When the Cl-vacancy pair (Cl_O–V_O) in monoclinic ZrO2 (charge -2, spin 1/2, on the O site with 4 Zr at a mean 2.21 Å and the O site with 3 Zr at a mean 2.09 Å, about C1 symmetry, nucleus: Zr with 5 O at 2.13 to 2.45 Å and 1 Cl at 2.41 Å, 3.19 Å from the atom with the most spin) is calculated with r²SCAN on HSE06 geometries (remark: hardly checked against measurements for such a metal; much of the isotropic part may be the PAW potential's error; the isotropic part is numerically unsure by about 3 MHz; the orbital term is left out, and may be large; the isotropic part lacks core polarization; in a test radical the isotropic part was over 25% off the all-electron value), the isotropic ⁹¹Zr hyperfine coupling a is -7.01 MHz.